[r²SCAN+rVV10] C13H15BrNO5Re (No. 2): 2p-projected electron count per N site in the occupied bands = 3.6, N 2p-band center vs. VBM (occupied states) = -5.38 eV, 1s-projected electron count per H site in the occupied bands = 0.7, H 1s-band center vs. VBM (occupied states) = -5.69 eV, 5d-projected electron count per Re site in the occupied bands = 5.7, Re 5d-band center vs. VBM (occupied states) = -2.26 eV
[DFT-r2SCAN] NiMoWP3 (No. 12): 5d-projected electron count per W site in the occupied bands = 5.2, tungsten 5d band centre (filled states only, Fermi level at zero) = -3.51 eV, 4d-projected electron count per Mo site in the occupied bands = 5.4, molybdenum 4d band centre (filled states only, Fermi level at zero) = -3.23 eV, 3d-projected electron count per Ni site in the occupied bands = 8.8, nickel 3d band centre (filled states only, Fermi level at zero) = -2.59 eV
[r²SCAN+rVV10] C14H40N12O12Pt2 (No. 2): 5d-projected electron count per Pt site in the occupied bands = 8.6, Pt 5d-band center vs. VBM (occupied states) = -1.01 eV, 2p-projected electron count per C site in the occupied bands = 2.9, C 2p-band center vs. VBM (occupied states) = -5.06 eV, 2p-projected electron count per O site in the occupied bands = 4.5, O 2p-band center vs. VBM (occupied states) = -3.18 eV
[DFT-r2SCAN] Cu4Mg3Ge4 (No. 71): 3d-projected electron count per Cu site in the occupied bands = 9.7, copper 3d band centre (filled states only, Fermi level at zero) = -3.56 eV, 4s-projected electron count per Ge site in the occupied bands = 1.6, germanium 4s band centre (filled states only, Fermi level at zero) = -8.89 eV, 4p-projected electron count per Ge site in the occupied bands = 3.7, germanium 4p band centre (filled states only, Fermi level at zero) = -3.31 eV
[DFT-r2SCAN] InNb4C2N (No. 187): 2p-projected electron count per C site in the occupied bands = 3.2, carbon 2p band centre (filled states only, Fermi level at zero) = -5.06 eV, 2p-projected electron count per N site in the occupied bands = 4.1, nitrogen 2p band centre (filled states only, Fermi level at zero) = -5.11 eV
[DFT-r2SCAN] LaAg10Al2 (Fmmm): 3p-projected electron count per Al site in the occupied bands = 2.6, aluminum 3p band centre (filled states only, Fermi level at zero) = -3.61 eV
[DFT-r2SCAN] Ta2PdS5 (C2/m): 4d-projected electron count per Pd site in the occupied bands = 8.9, palladium 4d band centre (filled states only, Fermi level at zero) = -3.09 eV, 5d-projected electron count per Ta site in the occupied bands = 3.8, 3p-projected electron count per S site in the occupied bands = 4.4, sulfur 3p band centre (filled states only, Fermi level at zero) = -3.70 eV
[r²SCAN+U] GaCuLaSrO5 (No. 8): 5d-projected electron count per La site in the occupied bands = 1.2, La 5d-band center vs. VBM (occupied states) = -3.28 eV, 4f-projected electron count per La site in the occupied bands = 0.2, La 4f-band center vs. VBM (occupied states) = -2.38 eV, 3d-projected electron count per Cu site in the occupied bands = 9.2, Cu 3d-band center vs. VBM (occupied states) = -3.62 eV
[DFT-r2SCAN] LiTlZnSe2 (C2/m): 6s-projected electron count per Tl site in the occupied bands = 1.9, Tl 6s-band center vs. VBM (occupied states) = -4.57 eV, 6p-projected electron count per Tl site in the occupied bands = 1.0, 3d-projected electron count per Zn site in the occupied bands = 10, Zn 3d-band center vs. VBM (occupied states) = -6.58 eV, 4p-projected electron count per Se site in the occupied bands = 5.1
[DFT-r2SCAN] η-carbide Ni3Mo3C: 4d-projected electron count per Mo site in the occupied bands = 5.2, molybdenum 4d band centre (filled states only, Fermi level at zero) = -3.06 eV, 3d-projected electron count per Ni site in the occupied bands = 8.7, nickel 3d band centre (filled states only, Fermi level at zero) = -2.32 eV, 2p-projected electron count per C site in the occupied bands = 3.2, carbon 2p band centre (filled states only, Fermi level at zero) = -4.83 eV
[r²SCAN+rVV10] C8H8I2NO2Rh (No. 2): 2p-projected electron count per N site in the occupied bands = 2.5, N 2p-band center vs. VBM (occupied states) = -6.29 eV, 1s-projected electron count per H site in the occupied bands = 0.6, H 1s-band center vs. VBM (occupied states) = -6.24 eV, 4d-projected electron count per Rh site in the occupied bands = 8.1, Rh 4d-band center vs. VBM (occupied states) = -1.93 eV
[r²SCAN+rVV10] KScTeSe (R3m): 3p-projected electron count per K site in the occupied bands = 6.0, K 3p-band center vs. VBM (occupied states) = -14.20 eV, 3d-projected electron count per Sc site in the occupied bands = 1.6, 5s-projected electron count per Te site in the occupied bands = 1.8, Te 5s-band center vs. VBM (occupied states) = -10.46 eV, 5p-projected electron count per Te site in the occupied bands = 4.9
[r²SCAN+rVV10] Cs3ErSc2Te6 (C2/m): 5p-projected electron count per Cs site in the occupied bands = 6.0, Cs 5p-band center vs. VBM (occupied states) = -9.08 eV, 5d-projected electron count per Er site in the occupied bands = 1.9, 3d-projected electron count per Sc site in the occupied bands = 1.6, 5s-projected electron count per Te site in the occupied bands = 1.8, Te 5s-band center vs. VBM (occupied states) = -10.43 eV
[r²SCAN+rVV10] C7H7ClN4O (No. 2): 2p-projected electron count per C site in the occupied bands = 2.7, C 2p-band center vs. VBM (occupied states) = -5.34 eV, 1s-projected electron count per H site in the occupied bands = 0.7, H 1s-band center vs. VBM (occupied states) = -5.39 eV, 2p-projected electron count per O site in the occupied bands = 4.3, O 2p-band center vs. VBM (occupied states) = -4.81 eV
[DFT-r2SCAN] SrGe (No. 63): 4s-projected electron count per Ge site in the occupied bands = 1.6, germanium 4s band centre (filled states only, Fermi level at zero) = -8.27 eV, 4p-projected electron count per Ge site in the occupied bands = 3.5, germanium 4p band centre (filled states only, Fermi level at zero) = -2.17 eV
[DFT-r2SCAN] Pt3MnCa2 (No. 166): 3d-projected electron count per Mn site in the occupied bands = 5.5, manganese 3d band centre (filled states only, Fermi level at zero) = -3.11 eV, 5d-projected electron count per Pt site in the occupied bands = 9.2, platinum 5d band centre (filled states only, Fermi level at zero) = -3.31 eV
[r²SCAN+U+rVV10] MnFrCl3 (No. 194): 3d-projected electron count per Mn site in the occupied bands = 5.2, Mn 3d-band center vs. VBM (occupied states) = -2.66 eV, 3p-projected electron count per Cl site in the occupied bands = 5.7, Cl 3p-band center vs. VBM (occupied states) = -2.11 eV
[r²SCAN+rVV10] Sc2TeS2 (No. 71): 3d-projected electron count per Sc site in the occupied bands = 1.7, 5s-projected electron count per Te site in the occupied bands = 1.7, Te 5s-band center vs. VBM (occupied states) = -10.40 eV, 5p-projected electron count per Te site in the occupied bands = 4.7, Te 5p-band center vs. VBM (occupied states) = -1.78 eV, 3p-projected electron count per S site in the occupied bands = 4.8
[DFT-r2SCAN] ZnNiMgY (No. 216): 4d-projected electron count per Y site in the occupied bands = 2.9, yttrium 4d band centre (filled states only, Fermi level at zero) = -1.91 eV, 3d-projected electron count per Ni site in the occupied bands = 8.9, nickel 3d band centre (filled states only, Fermi level at zero) = -1.55 eV, 3d-projected electron count per Zn site in the occupied bands = 9.9, zinc 3d band centre (filled states only, Fermi level at zero) = -7.41 eV
[DFT-r2SCAN] ordered Ba0.5Sr0.5GaSi (No. 194): 5p-projected electron count per Ba site in the occupied bands = 6.0, barium 5p band centre (filled states only, Fermi level at zero) = -13.84 eV, 4s-projected electron count per Ga site in the occupied bands = 1.1, gallium 4s band centre (filled states only, Fermi level at zero) = -7.53 eV, 4p-projected electron count per Ga site in the occupied bands = 2.7, gallium 4p band centre (filled states only, Fermi level at zero) = -3.22 eV
[DFT-r2SCAN] T′-CuLa2O4 (No. 139): 2p-projected electron count per O site in the occupied bands = 4.8, O 2p-band center vs. VBM (occupied states) = -1.95 eV
[r²SCAN+U] Np3CaCs4O12 (No. 229): 2p-projected electron count per O site in the occupied bands = 4.7, O 2p-band center vs. VBM (occupied states) = -1.84 eV
[DFT-r2SCAN] CoHC5O4 (No. 12): 3d-projected electron count per Co site in the occupied bands = 7.2, Co 3d-band center vs. VBM (occupied states) = -2.17 eV, 1s-projected electron count per H site in the occupied bands = 0.7, H 1s-band center vs. VBM (occupied states) = -6.60 eV, 2p-projected electron count per C site in the occupied bands = 2.2, C 2p-band center vs. VBM (occupied states) = -6.05 eV
[DFT-r2SCAN] Y5Ru4Rh (P4/mmm): 4d-projected electron count per Y site in the occupied bands = 2.0, yttrium 4d band centre (filled states only, Fermi level at zero) = -1.88 eV, 4d-projected electron count per Ru site in the occupied bands = 7.5, ruthenium 4d band centre (filled states only, Fermi level at zero) = -1.43 eV, 4d-projected electron count per Rh site in the occupied bands = 8.4, rhodium 4d band centre (filled states only, Fermi level at zero) = -2.15 eV